{"compound": "Cs2CdPdBr6", "space_group": "Fm-3m", "method": "r2SCAN+rVV10", "formation energy from the elements [eV atom⁻¹]": -1.26}
{"compound": "Hg2MnF6", "space_group": "P4_2/mnm", "method": "r2SCAN+U", "formation energy from the elements [eV atom⁻¹]": -2.03}
{"compound": "LaPdTl", "space_group": "P-62m", "method": "r2SCAN meta-GGA", "formation energy from the elements [eV atom⁻¹]": -0.75}
{"compound": "NaCaFe4P4", "space_group": "Cmmm", "method": "r2SCAN+rVV10", "formation energy from the elements [eV atom⁻¹]": -0.59}